Computed values

RuInF6 (space group R-3, No. 148) | hybrid DFT (HSE06) | calculated minimum direct energy gap 2.79 eV
Ca2NiP (space group Amm2) | DFT (r2SCAN) | reflectivity at 450 nm 31 % | reflectivity at 550 nm 44 % | reflectivity at 633 nm 42 % | reflectivity at 650 nm 43 %
Na3GdP2O8 (space group P-1, No. 2) | DFT (r2SCAN) | E_hull 0.0 meV atom⁻¹ | cohesive energy Ec 5.39 eV atom⁻¹ | density 4.08 g/cc
Sc2PdGa (space group P4/mmm) | DFT (r2SCAN) | free-carrier plasma energy without interband screening 4.58 eV | lowest principal unscreened plasma frequency 4.41 eV | lowest plasmon energy 12.68 eV | −ε′/ε″ (633 nm) 0.08 | solar absorptance αs (opaque) 46 % | visible light transmittance of a 10 nm film 37 %
melilite-type barium magnesium disilicate | DFT (r2SCAN) | ΔEf -3.22 eV atom⁻¹
Hf3Ru2Ag (space group P4/mmm) | DFT (r2SCAN) | ρ × λ (worst axis) 27.4 ×10⁻¹⁶ Ω m²
TlNa2SbF6 (space group R3, No. 146) | DFT (r2SCAN) | average electron effective mass 0.75 mₑ
RuTh2B10 (space group Pbam, No. 55), 99Ru Mössbauer spectrum | DFT (r2SCAN) | Ru IS vs. Ru metal -0.05 mm/s | nuclear quadrupole coupling constant of ruthenium -0.15 mm/s | Ru-site Vzz -1.88 ×10²¹ V/m² | asymmetry parameter η of the Ru EFG tensor 0.20
InPt5As (space group P4/mmm, No. 123) | DFT (r2SCAN) | In-site Vzz 0.39 ×10²¹ V/m² | asymmetry parameter η of the In EFG tensor 0.00 | abs(CQ) for In 7.19 MHz | highest NQR transition frequency for In 1.20 MHz | As-site Vzz 2.53 ×10²¹ V/m² | asymmetry parameter η of the As EFG tensor 0.00
La2Au3Zn4Ge (space group P-4m2) | DFT (r2SCAN) | nearest-neighbour Au–Zn distance 2.53 Å | nearest-neighbour Zn–Ge distance 2.59 Å | nearest-neighbour La–Zn distance 3.35 Å
Sr5Al2Sn7 (space group C2/m) | DFT (r2SCAN) | density of states at the Fermi level with spin-orbit coupling 0.32 per eV per atom
Ba4GeP (space group I4_1/amd, No. 141) | DFT (r2SCAN) | average Bader charge of Ba 1.12 e | average Bader charge of Ge -2.39 e | average Bader charge of P -2.08 e